First-principles data

Compound, Symmetry, Theory, V/N [A^3/atom]
MgSe (magnesium selenide), "I4̄3m, No. 217", hybrid DFT (HSE06), 33.0
Pb2CdS3, Immm, PET-MAD-S 1.6 (machine-learned potential), 24.5